Calculations on orthorhombic NaCaAsO₄ in Pnma with PET-OMat-S (machine-learned potential) yield a lowest q = 0 optical phonon frequency ν_opt (minus sign if imaginary) of 78.36 cm-1.

Calculations on 2H-ScCuO2 in P63/mmc (+2.4% biaxial strain in the (10-10) plane, other dimensions held) with PBEsol yield a lowest q = 0 optical phonon frequency ν_opt (minus sign if imaginary) of 63.53 cm-1.